DFT results

According to LDA, CuAu-ordered AlGaAs2 (space group P-4m2) (+1% uniaxial strain along [100]) has a computed direct band gap of 0.988 eV.